Computed values

Cd2SSe (P3m1), -1.5% biaxial strain in the (0001) plane / PBEsol / cell parameter a: 4.141 Å / unit cell dimension c: 6.959 Å / ρ_calc: 5.397 g/cm³ / nearest-neighbor distance averaged over all atoms: 2.535 Å / shortest bond length from Cd to its first coordination sphere: 2.511 Å / longest Cd–neighbour distance in the first coordination sphere: 2.625 Å
hcp Re (P63/mmc), -1.6% uniaxial strain along [1-100] / PBE / cell parameter a: 2.744 Å / unit cell dimension c: 4.494 Å / ρ_calc: 20.88 g/cm³ / nearest-neighbor distance averaged over all atoms: 2.744 Å / shortest bond length from Re to its first coordination sphere: 2.744 Å / longest Re–neighbour distance in the first coordination sphere: 2.790 Å [measured: unstrained Re (hcp, P63/mmc): a = 2.761, c = 4.457 Å (300 K), density 21 g/cm³ (293 K)]